PET-MAD-S 1.6 (machine-learned potential) predicts that La4Sc2O9 in Cm (remark: doubtful: the cell and its end members may not have kept one structure) has an energy of mixing from Sc2O3 and La2O3 in the C2/m structure of 51.97 meV/atom.